DFT results

PET-MAD-S 1.6 (machine-learned potential) run on Sn7Ge3Si6 in Pm, no. 6 finished: GH = 29.58 GPa, Hill-averaged Young's modulus = 75.49 GPa, ν (Hill average) = 0.276, Vickers hardness (empirical model) = 4.466 GPa, polycrystalline longitudinal sound velocity = 4.513 km/s, transverse wave speed cT in a polycrystalline solid = 2.510 km/s
SevenNet-0 (machine-learned potential) run on NbMoAl10 in R-3 finished: formation energy from the elements = -0.30 eV atom⁻¹
PBEsol run on LuIn3 in Pm-3m, no. 221 finished: softest optical mode frequency at q = 0 (negative if unstable) = 90.11 1/cm
PBEsol run on GeSi5C6 in P3m1, no. 156 finished: theoretical smallest valence-to-conduction band gap at the same k-point = 3.007 eV
GW (G₀W₀@PBE) run on LaYAl2O6 in Imm2 finished: theoretical electronic band gap = 6.07 eV
rev-vdW-DF2 run on PbSi4C3Ge2 in R3m, no. 160 finished: mean density of states in a window of roughly ±0.2 eV centred on EF = 0.137 states/eV per atom
PBEsol run on ScCu2InO4 in C2/m, no. 12, (010) in-plane biaxial strain of +3%, no out-of-plane cell relaxation finished: strain energy = 25.20 meV per atom, mean biaxial stress (tension positive) = 9.850 GPa
LDA run on cubic barium titanium oxide in Pm-3m, no. 221 finished: me* = 0.54 mₑ; vs experimental value: BaTiO3 (P4mm): electron mass = 6.5 m_e
LDA run on Ca2OF2 in Cmmm, at 4.5 GPa finished: theoretical smallest valence-to-conduction band gap at the same k-point = 3.284 eV
PBE run on rhombohedral C3S in R3m, no. 160 finished: formation energy from the elements = -3.00 eV atom⁻¹; vs experimental value: formation enthalpy = -700.6 kcal/mol (hatrurite)
PBEsol run on iron(III) antimonate in F222, no. 22 finished: largest on-site spin moment = 3.745 μ_B
PBEsol run on dicobalt germanide in Pnma, no. 62, (010) plane strained biaxially by -2% (remark: doubtful) finished: strain energy = 10.19 meV per atom